Computed values

A (100) slab of ZrTaN₃ (space group Pnma, orthorhombic) (8.6 Å film) was studied in DFT-LDA (remark: doubtful: it includes the strain energy of another functional's geometry), where its surface energy σ equals 1.58 J m⁻².

In₂Ga₂AlN₅ (space group Cm, monoclinic) was studied in PET-OMat-S+D3(BJ) (machine-learned potential), where its ΔEf equals -0.53 eV per atom.

Within rVV10, the (001) surface of UAs (space group Fm-3m) (14.2 Å film) is found to have a maximum local spin moment of 2.062 Bohr magnetons.

Within rev-vdW-DF2, Ge₂Bi₂S₂Te₃ (space group Cm, monoclinic) is found to have a hole effective mass mh* harmonically averaged over directions of 0.413 m_e.

Within r2SCAN meta-GGA, KRbGeI₄ (space group Cmcm, orthorhombic) (remark: doubtful: the cell and its end members may not have kept one structure) is found to have an energy of mixing ΔE_mix (reference states: Rb₂GeI₄ and K₂GeI₄, both in space group I4/mmm) of 0.878 meV atom⁻¹.

HfZrSe₃Te (space group C2/m, monoclinic) was studied in HSE06+D3, where its calculated band gap Eg equals 0.39 eV.

Within HSE06 hybrid DFT, MoIr₂ (space group I4₁/amd, tetragonal) (remark: doubtful: it includes the strain energy of another functional's geometry) is found to have a ΔEf of -0.31 eV per atom.

HfCo₆Ga₅ (space group Cmmm, orthorhombic) was studied in GGA-PBEsol, where its atomic volume equals 12.1 Å³ per atom.